Relaxed structures from a DFT study of Ag on Ti's site in TiO2 (P42/mnm)

They can include metastable forms, forms that only their symmetry keeps from distorting, and reference structures, such as a clean host or a free molecule. Many lattices were held, and may come from another functional. Learned potentials proposed many of the starting structures, and made any amorphous part.

A supercell with the defect (1 Ag, 96 O and 47 Ti atoms, charge +1), relaxed in r2SCAN:
144
Lattice="0 9.1924 8.8595 9.1924 0 -8.8595 0 9.1924 -8.8595" pbc="T T T"
O 7.798 7.792 -14.764
Ti 9.188 9.196 -14.746
Ti 6.9 6.892 -13.286
O 5.494 8.296 -13.29
O 8.294 10.091 -13.285
Ti 6.894 11.491 -13.262
O 7.796 7.791 -11.811
Ti 4.594 9.186 -11.82
O 5.996 10.592 -11.811
O 7.794 12.389 -11.81
O 8.293 5.49 -10.336
Ti 6.872 6.892 -10.334
O 5.495 8.293 -10.336
O 3.699 10.09 -10.336
O 8.294 10.09 -10.336
Ti 6.895 11.49 -10.337
O 5.496 12.891 -10.336
O 8.295 14.688 -10.336
O 5.992 5.997 -8.856
O 3.197 7.79 -8.863
O 7.795 7.79 -8.861
Ti 4.595 9.186 -8.853
Ti 9.188 9.179 -8.867
O 1.403 10.59 -8.856
O 5.996 10.592 -8.863
O 7.794 12.389 -8.862
O 7.797 16.983 -8.855
O 7.806 3.211 -8.805
Ti 4.583 4.59 -8.821
Ti 0.02 9.187 -8.826
O 8.298 0.896 -7.37
O 5.493 3.699 -7.369
O 3.695 5.496 -7.382
O 8.291 5.489 -7.385
Ti 2.3 6.892 -7.387
Ti 6.897 6.882 -7.382
O 0.903 8.291 -7.381
O 5.494 8.295 -7.382
O 3.7 10.09 -7.383
O 8.292 10.092 -7.389
Ti 2.294 11.501 -7.382
Ti 6.894 11.491 -7.412
O 5.496 12.889 -7.388
O 8.295 14.686 -7.383
Ti 6.885 16.098 -7.384
Ti 6.901 2.294 -7.335
O 5.996 1.399 -5.896
O 3.196 3.201 -5.905
O 7.794 3.197 -5.896
Ti 4.602 4.591 -5.887
Ti 9.186 4.594 -5.9
O 1.401 5.997 -5.908
O 5.992 5.997 -5.905
O 3.197 7.792 -5.907
O 7.797 7.792 -5.908
Ti 4.598 9.198 -5.911
Ti 9.185 9.201 -5.927
O 1.401 10.588 -5.905
O 5.995 10.592 -5.917
O 3.196 12.393 -5.908
O 7.793 12.39 -5.917
Ti 4.603 13.79 -5.93
Ti 9.181 13.787 -5.907
O 5.992 15.189 -5.908
Ti 2.297 6.893 -4.453
Ti 6.889 11.492 -4.478
O 3.7 0.898 -4.43
Ti 2.297 2.315 -4.43
O 5.496 3.697 -4.425
O 3.696 5.498 -4.425
O 8.296 5.494 -4.43
Ti 6.89 6.91 -4.428
O 0.902 8.291 -4.425
O 5.498 8.3 -4.428
O 3.703 10.094 -4.428
O 8.296 10.089 -4.443
Ti 2.304 11.484 -4.431
O 0.897 12.892 -4.43
O 5.492 12.893 -4.444
O 3.695 14.69 -4.433
O 8.291 14.682 -4.428
O 3.197 3.2 -2.952
O 1.403 5.998 -2.953
O 5.994 5.998 -2.952
O 3.194 7.79 -2.953
O 7.798 7.791 -2.957
O 1.401 10.589 -2.952
O 5.983 10.58 -3.007
O 3.195 12.392 -2.957
O 7.806 12.402 -3.008
Ti 0.003 13.794 -2.959
Ti 4.583 13.793 -2.993
O 5.992 15.19 -2.958
Ti 0.031 4.624 -2.936
Ti 4.603 4.609 -2.948
Ti -0.001 9.186 -2.947
Ti 4.563 9.161 -2.938
O 1.401 15.19 -2.95
O 3.196 16.984 -2.95
Ti 2.316 2.284 -1.477
O 0.895 3.696 -1.476
O 3.694 5.5 -1.477
Ti 2.298 6.894 -1.476
Ti 6.921 6.893 -1.475
O 0.903 8.289 -1.477
O 5.497 8.299 -1.476
O 3.702 10.091 -1.477
O 8.303 10.081 -1.476
Ti 2.283 11.504 -1.478
Ag 6.895 11.491 -1.477
O 0.899 12.891 -1.476
O 5.487 12.9 -1.477
O 3.712 14.672 -1.477
Ti 2.305 16.081 -1.476
O 0.885 17.501 -1.477
O 3.197 3.199 -0.002
Ti 0.034 4.625 -0.012
Ti 4.599 4.603 -0.009
O 1.403 5.999 0
O 5.995 5.998 -0.002
O 3.194 7.79 0
Ti 4.566 9.163 -0.015
O 1.4 10.589 -0.002
O 3.195 12.391 0.004
Ti 0.005 13.793 0.01
O 1.402 15.189 -0.004
O 5.982 10.58 0.054
O 0.894 3.695 1.475
O 3.695 5.498 1.471
Ti 2.298 6.898 1.501
O 0.901 8.291 1.472
O 5.498 8.3 1.475
O 3.702 10.094 1.475
Ti 2.294 11.48 1.475
O 0.897 12.891 1.477
O 1.4 5.997 2.954
O 3.196 7.793 2.955
Ti 4.597 9.203 2.956
O 1.4 10.588 2.952
Ti 2.295 6.897 4.434
O 0.901 8.293 4.427
O 0.893 12.888 4.432
Ti 0.017 9.195 5.869
O 1.403 10.589 5.902
